KP3 (I4/mcm, #140) by r²SCAN → static dielectric constant ε_0 8.1